Computed values

Formula	Symmetry	Case	Functional	Remark	Average electron effective mass [mₑ]
V3NbO10	No. 6	-	LAK	-	1.31
ZrHf2N4	No. 227	-	revPBE	-	0.27
chromium(III) oxide chloride	No. 59	-	r²SCAN	doubtful	1.50
BiSbSe2Te	R3m	sheet, 2 layers	r2SCAN+D3(BJ)	-	0.11
TiZr2SiO8	C2/m	-	r²SCAN	-	1.15
Ga4AlP4As	Imm2	-	PBE+D3(BJ)	-	0.29
TiGe2O6	No. 21	-	PBE	doubtful	1.82
Mg2PCl	No. 187	-	revPBE	-	0.31
ordered Cd0.5Hg0.5Cl2	No. 12	-	PBE+D3(BJ)	-	0.42
ScGa3Al4N8	R-3m	-	PBE	-	0.30
Bi2Te2S	R-3m	sheet, 3 layers	r2SCAN+D4	-	0.09
AlGa2BAs4	No. 6	-	LDA	-	0.21
ordered LiSe0.75S0.25	No. 156	-	r²SCAN	-	0.36
ordered Mg0.75Zn0.25Cl2	No. 1	-	LAK	-	0.45
gallium orthotantalate	No. 36	-	PBE	-	0.67
ordered WS1.5Se0.5	No. 31	atomically thin sheet, 1 layer thick	LDA	doubtful	0.41
Pb9Cd3Se4S2Te6	C2/m	-	r²SCAN	doubtful	0.20
PtHfS4	No. 10	atomically thin sheet, 1 layer thick	optB88-vdW	doubtful: the cell's symmetry or starting geometry may have kept it from a lower structure	0.37
SnAl2Cd3O8	No. 8	-	revTPSS	-	0.20
Tl2Ga2SeS3	Pma2	-	PBEsol	-	0.31
ordered Cs0.5Rb0.5BaI3	No. 31	-	vdW-DF-C09	doubtful: the result may have an error that comes from the set-up or the analysis	0.52
Sn3S5Se	No. 8	atomically thin sheet, 1 layer thick	PBE+D3(BJ)	doubtful	0.37
KNa2Cl3	Immm	-	WC	-	0.41
MgNa4Te2Cl2	No. 139	-	LDA	-	0.33